tetragonal Ti5Cu2Ni (space group #139); EAM (force field) (remark: doubtful: the cell and its end members may not have kept one structure); energy of mixing from Ti5Ni3 and Ti5Cu3 in the Im-3m structure: 0.452 meV/atom